According to HISS, the (001) surface of MgMnF4 [C2/c] (3.6 Å film) has an electron affinity of 2.1 eV. According to LDA, the (11-20) face of ordered Ga0.5Al0.5P0.75As0.25 [P3m1] (3.9 Å film) has an electron affinity of 4.0 eV. According to HSE06+D3, an isolated sheet of Hf4SnSe9Te [Cm] (2 layers) has an electron affinity of 5.2 eV. According to HSE06, the (100) surface of CsGaP [Immm] (7.7 Å film) has an electron affinity of 2.6 eV.